DFT results

At the r2SCAN+D3(BJ) level, a two-dimensional crystal of 1T-hafnium(IV) selenide (N = 4 layers) shows an ionization potential of 5.9 eV.

According to DD-r2SCANH, O on the S site (4-fold site) in ZnSnS2 (space group P6_3mc) (with 25% oxygen) has a calculated largest energy gap near the Fermi level of 1.582 eV and a calculated gap between the highest occupied and lowest unoccupied levels of 1.582 eV.

According to DFT-r2SCAN, Al on the Sn site (site 1 of 2) in Sn3InLa12 (space group P4/mmm) (sublattice concentration 1/6) has a unit-cell edge length a of 5.048 Å, a c lattice constant of 20.18 Å, an average distance from the impurity site to the 12 nearest atoms of 3.541 Å and a volumetric strain based on volume per atom of -0.363 %.

At the DFT-PBEsol level, Al2V5 (space group C2/m) shows a Debye characteristic temperature from elastic data of 486.6 K.

At the DFT-HSE06 level, a (100)-oriented surface of SnNiSc (space group Pnma) (9.9 Å thick) shows an electronic density of states near the Fermi level (within about 0.2 eV) of 0.318 states/eV per atom.

At the MGGAC level, Cu on the Ni site in NiPd2Sc (space group P4/mmm) (with 12.5% copper) shows an electronic density of states near the Fermi level (within about 0.4 eV) of 0.557 states/eV per atom, a spin polarization near the Fermi level of -45.52 % and a maximum local spin moment of 0.390 μB.

At the DFT (LDA) level, the neutral Li interstitial in KCsSeF6 (space group P312) (supercell of 27 atoms) shows a total spin magnetic moment of the cell of 1 μB and a maximum local spin moment of 0.160 μB.

According to SG4, a neutral Sn-on-As antisite (site 1 of 2) in Sn4As3S (space group Cmmm) (pure-element reservoirs, 32-atom supercell) (remark: doubtful: it includes the strain energy of another functional's geometry) has a ΔE_f of 0.5 eV.

At the DFT-r2SCAN level, BiGa2Mg4SbN8 (space group Pm) shows a calculated electronic band gap of 0.6 eV.

According to DFT-HSE06, Ag on the Mg site in V2MgO4 (space group Imma) (sublattice concentration 1/4) (remark: doubtful: it includes the strain energy of another functional's geometry) has an energy of substitution of 6.5 eV.

According to DFT-PBEsol, the (110) surface of InCu3O2 (space group Cmce) (11.4 Å film) has a calculated electronic band gap of 0.3 eV.

According to DFT-HSE06, the (010) surface of BaCuBiSe3 (space group P21/m) (6.2 Å film) has an EA of 3.2 eV.

According to MS2, a (11-20)-oriented surface of Ag2CaS2 (space group P-3m1) (10.3 Å thick) (remark: doubtful: it includes the strain energy of another functional's geometry) has a specific surface energy of 0.7 J m-2.

At the PBEsol+DMFT level, CoMoP (space group Pnma) shows a calculated electronic band gap of 0.0 eV.

According to DFT-HSE06, IrLaO4 (space group P2_1/c) has an electronic density of states near the Fermi level (within about 0.4 eV) of 0.378 states/eV per atom.

According to DFT (LDA), a (11-20)-oriented surface of NiFe2Mn (space group P3m1) (7.3 Å thick) has a total magnetic moment per atom of 2.4 μB/atom.

At the DFT-r2SCAN level, a (010)-oriented surface of IrPTe (space group Pca2_1) (12.1 Å thick) shows a calculated electronic band gap of 0.8 eV.

According to DFT-r2SCAN, In3Pt2Y2 (space group C2/m) has an electronic density of states near the Fermi level (within about 0.4 eV) of 0.574 states/eV per atom.

At the HSEsol level, a (110)-oriented surface of BaO6Br2 (space group C2/c) (12.3 Å thick) shows a calculated lowest direct bandgap of 5.818 eV.

According to DFT-PBEsol, Sn substituting for Ta in M-type GdTaO4 (space group C2/c) (1 in 4) has a total spin magnetic moment of the cell of 27 μB and a maximum local spin moment of 6.853 μB.

According to DFT-PBEsol, a neutral Ag-on-Ge antisite in HgCuAgGeSe4 (space group I-4) (pure-element reservoirs, 32-atom supercell) has a ΔE_f of 1.5 eV.

According to DFT-PBEsol, Ru4TiGe3 (space group Pmmm) has a Debye characteristic temperature from elastic data of 423.0 K.

At the PET-OMAD-S+D3(BJ) (machine-learned potential) level, AgLiCdSiSe2S2 (space group P1) shows a compression modulus of 53 GPa.

According to MACE-MPA-0 (machine-learned potential), Pt9TiZr2 (space group P-3m1) has a compression modulus of 241 GPa.